## β-Zn₂P₂O₇ (C2/m)
HSE06 results
computed band-gap energy: 5.94 eV

## alacranite (As₈S₉) (P2/c)
G₀W₀@r2SCAN (with r2SCAN's spin-orbit coupling added) results
minimum vertical band gap from one-shot GW with spin-orbit coupling: 2.84 eV
computed minimum direct gap minus fundamental gap from G0W0 with spin-orbit coupling: 0.00 eV

## Na2Cu(SO4)2·6H2O (P21/c)
r2SCAN+U+rVV10 results
computed band-gap energy: 2.85 eV

## cubic Co4 Ga3 Ge1 (Im3̄m)
r2SCAN results
remark: the magnetic order is undecided
site magnetic moment (max.): 0.84 Bohr magnetons
saturation magnetisation μ_0M_s: 0.00 T
Fermi-level spin polarization magnitude: 0.00 %
energy gain of the FM state over the most stable alternative spin configuration: -1 meV per magnetic atom

## tetragonal Nb4 O5 (P4₂/nmc)
r2SCAN results
shear elastic modulus: 127 GPa
Young's modulus of elasticity: 325 GPa

## tetragonal Li1 O2 Y1 (P4/nmm)
AFQMC on cohesion (with the RPA's size correction) results
cohesive energy from auxiliary-field quantum Monte Carlo: 5.91 eV per atom
relative correlation contribution to the cohesive energy: 31 %

## tetragonal Br1 F4 N1 O1 (I4cm)
HSE06 results
computed band-gap energy: 3.33 eV

## monoclinic Nb2 Pd1 Se6 (C2/m)
r2SCAN results
bulk modulus B0: 30 GPa

## trigonal Cs1 Cu3 O2 (P3̄m1)
r2SCAN results
shear elastic modulus: 10 GPa
Young's modulus of elasticity: 26 GPa

## tetragonal Eu1 Ir2 Si2 (I4/mmm), (105) facet
r2SCAN results
work function φ: 3.32 eV

## defect chalcopyrite MgGa₂Se₄
G₀W₀@r2SCAN, before the exciton results
computed G0W0 band gap without excitonic effects: 3.42 eV

## monoclinic Al1 Ba2 H7 (C2/c)
r2SCAN+rVV10 results
shear elastic modulus: 20 GPa
Young's modulus of elasticity: 51 GPa

## rhombohedral Al1 As1 Ga1 P1 (R3m), (011̄5) facet
r2SCAN results
remark: may be polar
surface energy σ: 1.11 J m-2

## pyrochlore Dy₂Mo₂O₇
r2SCAN results
remark: 4f moments left out
total magnetic moment per atom: 0.36 μ_B/atom

## hexagonal Ca1 Sn1 Zn1 (P6₃mc)
r2SCAN results
E_f: -0.59 eV per atom

## La2Ge2Si (C2/m)
r2SCAN results
bulk modulus B0: 70 GPa

## hilgardite-1A (Ca₂B₅O₉Cl·H₂O) (P1)
r2SCAN results
shear elastic modulus: 52 GPa
Young's modulus of elasticity: 130 GPa

## rhombohedral Sb1 Si1 Te3 (R3̄)
diffusion Monte Carlo on cohesion (with LDA's fixed nodes) results
cohesive energy E_coh from diffusion quantum Monte Carlo: 3.006 eV per atom

## monoclinic Ca2 Nb1 Nd1 O6 (Pc)
derived from HSE06 under pressure (with r2SCAN's cells and pressures) results
remark: 4f levels left out
narrowing of the HSE06 offset between the smallest direct gap and the bandgap at +1% volumetric strain: -3.4 meV

## orthorhombic C2 Mo1 Y1 (Pnma)
r2SCAN results
E_f: -0.36 eV per atom

## rhombohedral In2 O6 Sn1 Zn1 (R3)
AFQMC on cohesion (against r2SCAN) results
auxiliary-field quantum Monte Carlo correction to the cohesive energy: 0.04 eV per atom

## hexagonal Co3 N1 (P6₃22), (101̄1) facet
r2SCAN results
surface energy σ: 1.77 J m-2

## orthorhombic Ga2 Ge1 Se6 Sn1 (Fdd2)
a fit to the RPA's screening (on r2SCAN's bands) results
screening parameter μ: 1.17 Å⁻¹

## orthorhombic Ga1 Te3 Y1 (Cmc2₁)
r2SCAN+rVV10 results
bulk modulus B0: 26 GPa

## orthorhombic Ce1 Cr1 N2 (Pnma), (103) facet
PBEsol results
work function φ: 3.30 eV

## trigonal O6 Sn1 Ti2 (P3̄1m)
r2SCAN results
atomic volume: 10.8 A^3/atom

## Ca4Fe9O17 (C2)
r2SCAN results
bulk modulus B0: 153 GPa

## Rb2V3O8 (P4bm)
r2SCAN+U results
volumetric swelling on lithium uptake: 0.5 %
average Li intercalation voltage: 1.64 V
decomposition energy after filling with lithium (negative if stable): 98 meV/atom
lithium atoms accommodated per host formula unit: 2
mean binding energy of lithium atoms in the host's interstices: 1.64 eV

## tetragonal Ir1 O6 Sc2 (P4₂/mnm)
r2SCAN results
atomic volume: 11.7 A^3/atom

## monoclinic Bi2 O6 S1 (C2/c), (101̄) facet
r2SCAN results
ionisation energy: 6.13 eV

## CuCrZrSe4 (Imma), (110) surface
r2SCAN results
ionisation energy: 5.34 eV

## α-Li₃AlF₆
r2SCAN results
total magnetic moment per atom: 0.00 μ_B/atom